First-principles data

amorphous GeS2, one Ar atom, at one cell's lowest site, centred 3.01 Å from the nearest atom of the undisturbed glass, closest contact Ar to S 3.46 Å
functional: rev-vdW-DF2 on r²SCAN+rVV10 geometries
remark: not checked against measurements; a learned potential made the glass
ΔE_sol (free gas → dissolved state, negative if exothermic): -0.05 eV

Na–Pd pair (neutral atoms, isolated), lowest electronic state found, head-on collision, by centre-of-mass energy
functional: scalar-relativistic PBE0
remark: not checked against measurements
distance of closest approach r_0 at E = 1000 eV: 0.4979 Å
distance of closest approach r_0 at E = 3000 eV: 0.3292 Å